Simulation summary

Task: estimate the r2SCAN+rVV10 result for Ba2InBi2 (Cmc21).
Answer: density of states at the Fermi level with spin-orbit coupling 0.33 per eV per atom

Q: What does r2SCAN meta-GGA give for Ir4Pt (Immm)?
A: The density of states at the Fermi level with spin-orbit coupling is 0.97 per eV per atom and the SOC-corrected cohesive energy is 6.10 eV per atom.

Q: What does r2SCAN meta-GGA give for Ni2RhSb (I-4m2)?
A: The density of states at the Fermi level with spin-orbit coupling is 0.69 per eV per atom.

Q: What does r2SCAN meta-GGA give for BaPt4Ge (C2/m)?
A: The density of states at the Fermi level with spin-orbit coupling is 0.33 per eV per atom.